DFT results

Tl2Pb7 (space group No. 162); r2SCAN; average Bader volume per Tl atom 30.2 Å3; average Bader volume per Pb atom 31.2 Å3
PdPt4Zn (space group No. 2); r2SCAN; average Bader volume per Pd atom 14.0 Å3; average Bader volume per Pt atom 16.4 Å3; average Bader volume per Zn atom 10.1 Å3
Pt6CuGa2 (space group No. 136); r2SCAN; average Bader volume per Pt atom 16.9 Å3; average Bader volume per Cu atom 9.7 Å3; average Bader volume per Ga atom 10.1 Å3
Pd4Au3Pb (space group No. 139); r2SCAN; average Bader volume per Pd atom 15.8 Å3; average Bader volume per Au atom 18.1 Å3; average Bader volume per Pb atom 17.6 Å3
C10H2Cl4F3NO2 (space group No. 2); r²SCAN+rVV10; average Bader volume per C atom 7.5 Å3; average Bader volume per H atom 5.5 Å3; average Bader volume per O atom 17.8 Å3; average Bader volume per N atom 11.2 Å3; average Bader volume per Cl atom 27.7 Å3; average Bader volume per F atom 15.3 Å3
ScZr3F15 (space group No. 167); r2SCAN; average Bader volume per Sc atom 8.2 Å3; average Bader volume per Zr atom 9.2 Å3; average Bader volume per F atom 13.1 Å3
BaSrIn6 (space group P-6m2); r2SCAN; average Bader volume per Ba atom 28.9 Å3; average Bader volume per Sr atom 22.1 Å3; average Bader volume per In atom 32.5 Å3
Fe3ZnAl4 (space group No. 123); r2SCAN; average Bader volume per Fe atom 16.6 Å3; average Bader volume per Zn atom 15.4 Å3; average Bader volume per Al atom 10.0 Å3